Task: estimate the PBEsol result for the band of the in-plane vibration of H bonded to three Ru (the lower in wavenumber of 2 such; one mode per cell) at the reacting site before the step NMe2* + H* → HNMe2 (earlier: HNMe2 dissociates at a bond to H) on bare Ru(0001) (1.0 nm² cell) (remark: not checked against measurements).
Answer: I_IR per cell (E ⊥ surface) 0.0 km/mol

Task: estimate the transition-state theory on rev-vdW-DF2//r2SCAN+rVV10 (no better than guessing on published processes) result for the initial uptake of bis(2,4-dimethylpentadienyl)ruthenium with no inhibitor on amorphous MoO3 (a proxy for native Mo oxide) versus amorphous SiO2 at OH coverages of 4.1 and 4.1 nm⁻² respectively (precursor pressure of 10 Pa) (remark: this method missed its lab check on sticking probabilities; first steps on ideal surfaces, not a film's selectivity; one patch of a glass that a learned potential made; the slab has a lower form; this approach missed its lab check on selectivity; uptake on SiO2 is rough; uptake on oxidised Mo is rough).
Answer: log10 of the uptake rate on oxidised Mo over that on SiO2 at 150 °C -0.9, log10 of the uptake rate on oxidised Mo over that on SiO2 at 250 °C -1.8 and log10 of the uptake rate on oxidised Mo over that on SiO2 at 350 °C -2.1

Q: What does HSE06 on r2SCAN geometries give for a Zn atom (neighbours O at 1.93, 1.96 and 1.97 Å; H at 1.80 Å; nearest metal Zn at 2.88 Å; 1.8 Å from the defect) at an O vacancy holding two H (charge +1; as two H on metals; the missing O was bonded to 1 In and 3 Zn; nearest metals Zn at 1.8 Å, Zn at 1.9 Å, Zn at 2.1 Å, In at 2.6 Å and Ga at 3.2 Å) in amorphous multicomponent oxide with In, Ga and Zn cations in a mole ratio of 1:1:4 (remark: a learned potential made the glass; the isotropic part lacks core polarization; this form is never the stable one in HSE06)?
A: The ⁶⁷Zn isotropic hyperfine parameter A_iso is 15.8 MHz, the smallest-magnitude principal component of the zinc-67 hyperfine interaction is 9.9 MHz, the intermediate-magnitude principal value of the ⁶⁷Zn hyperfine tensor is 12.4 MHz and the ⁶⁷Zn HFC tensor principal value of greatest magnitude is 25.1 MHz.

Q: What does DD-PBE0 on HSE06 geometries give for the V_O-V_Zn complex in wurtzite zinc oxide (charge +1, spin 1/2, about C1 symmetry, nucleus: O with 4 Zn at 1.95 to 1.98 Å, 3.02 Å from the atom with the most spin)?
A: The ¹⁷O hyperfine coupling (A_xx + A_yy + A_zz)/3 is -4.04 MHz, the ¹⁷O anisotropic HFCC A_aniso (A∥ = A_iso + 2A_aniso) is -6.37 MHz, the ¹⁷O nuclear quadrupole coupling e²Qq/h is -0.66 MHz and the net unpaired spin inside the atomic Voronoi polyhedron is 0.035 electrons.

Task: estimate the r²SCAN result for Ru diffusion by exchange with a vacancy in hexagonal vanadium nitride [P-6m2] (N sublattice, paired with V_N, rich limits at the elemental references or the onset of spontaneous vacancy formation, other compounds not considered) (remark: this method missed its lab check; an upper bound; a lower path may be missing; diffusion in real samples may be far faster).
Answer: activation energy of diffusion with equilibrium vacancies, V-rich 3.36 eV and activation energy of diffusion with equilibrium vacancies, N-rich 6.07 eV

Q: What does rev-vdW-DF2//r2SCAN+rVV10 give for the reaction Ru(chd)(CO)3 → RuC9H8O3* (in which its Ru-C bond parts; Ru(chd)(CO)3 = tricarbonyl(1,3-cyclohexadiene)ruthenium) on bare Pt(111) (1.07 nm² cell) (remark: r2SCAN+rVV10 missed its lab check on barriers; its electronic state is in doubt; the saddle may be that of another motion)?
A: The transition-state energy referenced to the reactants at infinite separation is -0.48 eV.

Task: estimate the ωB97M-V//ωB97X-D3(BJ) result for gaseous AsO (name: arsenic monoxide).
Answer: As 4p weight in the excess-electron MO of the relaxed anion 73 %, O 2p weight in the excess-electron MO of the relaxed anion 24 % and root-mean-square radius of the excess electron's orbital at the optimized anion geometry 1.8 Å

Task: estimate the rev-vdW-DF2 result for CHCHCHCHCH adsorbed on Si-terminated hexagonal MoSi2(10-11) (remark: this method missed its lab check).
Answer: reaction energy of formation from gaseous CH4 and gaseous H2 4.82 eV

Task: estimate the HSE06 (relaxed in HSE06) result for F_O in amorphous In-Ga-Zn-O (In:Ga:Zn = 4:1:1) (remark: a learned potential made the glass; not checked against measurements; the sites that gave a value needn't be typical).
Answer: standard deviation over sites of the reaction energy for filling the O vacancy from ½F2 (charge 0 when empty, +1 when filled, Fermi level at the CBM) 0.15 eV and standard deviation over sites of the reaction energy for filling the O vacancy from ½F2 (charge +2 when empty, +1 when filled, Fermi level at the CBM) 0.31 eV

Q: What does r²SCAN give for V_Ti-mediated Pt_Ti diffusion in C54 titanium disilicide [Fddd] (path: the lowest for long-range travel along one line) (remark: not checked against measurements)?
A: The activation energy for migration is 4.44 eV.

Task: estimate the scalar-relativistic r2SCAN result for the isolated neutral Cu–W diatomic system (lowest-energy electronic solution found, interaction potential in units of the bare nucleus–nucleus Coulomb energy) (remark: not checked against measurements; lacks spin-orbit coupling, which matters here).
Answer: V(r)/[Z₁Z₂e²/(4πε₀r)] at a separation of 1 Å 0.00474, V(r)/[Z₁Z₂e²/(4πε₀r)] at a separation of 1.1 Å 0.00318, V(r)/[Z₁Z₂e²/(4πε₀r)] at a separation of 1.2 Å 0.00213, V(r)/[Z₁Z₂e²/(4πε₀r)] at a separation of 1.3 Å 0.00141, V(r)/[Z₁Z₂e²/(4πε₀r)] at a separation of 1.4 Å 0.000927 and V(r)/[Z₁Z₂e²/(4πε₀r)] at a separation of 1.5 Å 0.000594

Q: What does PBEsol give for hexagonal Sn5Ba [P6/mmm] (after r2SCAN structural relaxation)?
A: The Sharvin conductance per unit area through the (0001) plane is 0.288 ×10¹⁵ S/m², the Sharvin conductance per unit area through the (10-10) plane is 0.662 ×10¹⁵ S/m², the Sharvin conductance per unit area through the (11-20) plane is 0.675 ×10¹⁵ S/m² and the Sharvin conductance per unit area through the (10-11) plane is 0.594 ×10¹⁵ S/m².

Task: estimate the r²SCAN result for atomically smooth, adsorbate-free Al-terminated RuAl(100) with the CsCl structure (primitive 2D unit cell of the surface).
Answer: percentage change in the first interlayer spacing on relaxation -17.9 %

Q: What does r²SCAN give for an O atom (bonded to 1 In, 2 Ga and 1 Zn; to 1 In, 1 Ga and 1 Zn without the defect; 2.60 Å from the defect) at an O vacancy holding one H (charge +1; as H on metal; the missing O was bonded to 3 Ga; nearest metals Ga at 1.6 Å, Ga at 2.1 Å, Ga at 2.7 Å, Ga at 2.8 Å and In at 3.3 Å) in amorphous InGaZnO4 (cooled at 3 K/ps) (remark: such values missed their lab check; a learned potential made the glass; includes a lasting rearrangement of the glass)?
A: The nuclear quadrupole coupling constant C_Q of ¹⁷O is 3.96 MHz and the electric field gradient asymmetry parameter is 0.55.

Q: What does LDA give for Hf0.5Zr0.5O2:Te (Pca2₁, Te on 6.25% of cation sites) (mechanically free, single Hf15Zr15Te2O64 SQS, monodomain, long axis as 1, polarization as 3, sign of P taken from the fluorite reference) (remark: not checked against measurements)?
A: The elastic constant C11 is 397 GPa, the elastic constant C22 is 387 GPa, the elastic constant C33 is 373 GPa, the elastic constant C23 is 134 GPa, the elastic constant C13 is 131 GPa and the elastic constant C12 is 166 GPa.

Q: What does LDA give for an SnS-type monolayer of GeS (at -2% strain along the armchair axis with the other axis held, uniform polarization reversal at fixed lattice) (remark: not checked against measurements)?
A: The switching energy barrier is 39.83 meV per 4-atom cell.

Task: estimate the transition-state theory on r2SCAN-D4//PBE0-D3(BJ) result for the gas-phase reaction CoCp(CO)2 + H2O → Co(OH)(CO)2 + CpH (remark: not checked against measurements; the saddle lies below the separated products; a ground state's spin is unsure; the products need a change of spin; the barrier from the reactants' complex may be much higher).
Answer: lg(k′/s⁻¹) at 200 °C and 100 Pa coreactant partial pressure, pseudo-first-order -13.7, lg(k′/s⁻¹) at 300 °C and 100 Pa coreactant partial pressure, pseudo-first-order -10.8 and lg(k′/s⁻¹) at 400 °C and 100 Pa coreactant partial pressure, pseudo-first-order -8.8

Q: What does collision-limit rate theory on ωB97M-V//ωB97X-D3(BJ) give for the protonolysis reaction ScBr3(g) + CH3OH(g) → Sc(CH3O)Br2(g) + HBr(g) (remark: this method missed its lab check on rates; no saddle was found, and the real rate may be far lower; the pair may be trapped as a complex)?
A: The log10 of an upper limit on the rate constant (cm³ molecule⁻¹ s⁻¹) at 100 °C in the high-pressure limit is -10.2, the log10 of an upper limit on the rate constant (cm³ molecule⁻¹ s⁻¹) at 200 °C in the high-pressure limit is -10.1, the log10 of an upper limit on the rate constant (cm³ molecule⁻¹ s⁻¹) at 300 °C in the high-pressure limit is -9.9 and the log10 of an upper limit on the rate constant (cm³ molecule⁻¹ s⁻¹) at 400 °C in the high-pressure limit is -9.9.

Q: What does HSE06 (relaxed in HSE06) give for the F_O defect in a-In-Ga-O (In/Ga = 1/2) (original O-site coordination: 1 Ga + 2 In at 1.82, 2.10 and 2.21 Å, respectively) (remark: a learned potential made the glass; not checked against measurements; one site in one model)?
A: The reaction energy E_r for occupying the vacant O site from ½F2 (charge state going from 0 to +1, electron chemical potential at the CBM, negative if downhill) is -4.20 eV and the reaction energy E_r for occupying the vacant O site from ½F2 (charge state going from +2 to +1, electron chemical potential at the CBM, negative if downhill) is -4.92 eV.

Task: estimate the HSE06 on r2SCAN+rVV10 geometries result for polar orthorhombic (Pca21) ZrO2 with Zn on 6.25% of the cation sites and compensating vacancies on 3.12% of the O sites (stress-free, single Zr30Zn2O62 special quasirandom structure, lowest-barrier path found without constraints for polarization reversal in 32 formula units).
Answer: calculated band gap (at the transition state) 5.3 eV

Q: What does ωB97M(2)//PBE0-D3(BJ) give for the gas-phase reaction In(SH)3 → In(SH)2 + SH (remark: not checked against measurements)?
A: The bond dissociation enthalpy at 298 K is 304.5 kJ/mol.

Task: estimate the r²SCAN result for H_i near the interfaces of the HfO2/SiO2/Si(001) stack (0.7 Å from interface 1 into the Si, upper Si(001)–SiO2 interface, q = +1: bonded to 2 Si, q = -1: bonded to 1 Si) (remark: one site in one model; shallow levels aren't counted).
Answer: charge state of lowest formation energy with E_F at the silicon valence band edge 1 e and charge state of lowest formation energy at the Si conduction band minimum -1 e

Task: estimate the HSE06 result for the As_Si-Si_i complex in silicon-I (most stable geometry for each charge state) (remark: the pair may not be bound).
Answer: defect level E(+3/+1) − E_v, hydrostatic strain with ΔV/V₀ = -1.5% 0.139 eV, defect level E(+3/+1) − E_v, hydrostatic strain with ΔV/V₀ = +1.5% 0.129 eV, charge transition level ε(+3/+1) relative to the VBM at -2% biaxial strain in the (001) plane, most favorable defect orientation 0.038 eV, Fermi level above E_V at which the stable charge state changes between +3 and +1, for the lowest-energy defect orientation at -1% strain under uniaxial stress along [110] 0.045 eV and Fermi level above E_V at which the stable charge state changes between +3 and +1, for the lowest-energy defect orientation at +1% strain under uniaxial stress along [110] 0.057 eV

Task: estimate the B3LYP-D4/C-PCM with no outer waters result for aqueous-phase [Ru(C2H4NO2)(H2O)4]2+ (octahedral, doublet, ligand bound by 1 amine N and 1 carboxyl O; ligand, in any protonation state: glycinate).
Answer: ruthenium–carboxyl oxygen bond length 1.966 Å, ruthenium–amine nitrogen bond length 2.074 Å, minimum Ru–O(H2O) bond distance 2.046 Å and largest Ru–O_w bond distance 2.142 Å